Simulation summary

rev-vdW-DF2 predicts that IrC3O3Cl [Pma2] has an enthalpy of formation of -0.70 eV/atom.

HSEsol predicts that MgCd3Si4P8 [C2] has an enthalpy of formation of -0.32 eV/atom.